{"formula": "Zr₂TiCo₂Si₃", "sg": "Cmc2₁, No. 36", "xc": "r2SCAN meta-GGA", "calculated E_gap [eV]": 0.00}
{"formula": "BaRuCoO₅", "sg": "C2/c, No. 15", "case": "(110) face, film thickness 10.4 Å", "xc": "r2SCAN meta-GGA", "remark": "doubtful", "calculated E_gap [eV]": 0.35}
{"formula": "BaAl₂S₄", "sg": "P4/nbm, No. 125", "case": "(100) face, film thickness 7.7 Å", "xc": "HISS+SOC", "calculated E_gap [eV]": 4.97, "measured": "bulk BaAl2S4 (cubic, Pa-3): band gap 4.1 eV"}
{"formula": "Hf₂S₃Se", "sg": "Pm, No. 6", "case": "freestanding sheet, 2L", "xc": "GW (G₀W₀@r2SCAN)", "calculated E_gap [eV]": 2.10}